TiN(111), with a full layer of O in the places of the next N, and H on one O in three versus methylated amorphous SiO2 (a model of SiOCH), with 2.8 Si-CH3 and 1.4 OH per nm², initial uptake of bis(ethylcyclopentadienyl)ruthenium after the inhibitor bis(dimethylamino)dimethylsilane (100 Pa; a layer with a one-molecule gap in each cell wherever it stays, which leaves SiOCH with none), at 10 Pa precursor
functional: transition-state theory on rev-vdW-DF2//r2SCAN+rVV10 (no better than guessing on published processes)
remark: this method missed its lab check on sticking probabilities; first steps on ideal surfaces, not a film's selectivity; one patch of a glass that a learned potential made; the limits are for a further step that takes 1 s or no time; the slab may have a lower form; this approach missed its lab check on selectivity; uptake on SiOCH may be too high; uptake on oxidised TiN is rough
lower bound on log10 of the oxidized TiN:SiOCH uptake-rate ratio at 150 °C: 1.0
log10(r$_{ox}$-TiN/r_SiOCH) upper bound (150 °C): 4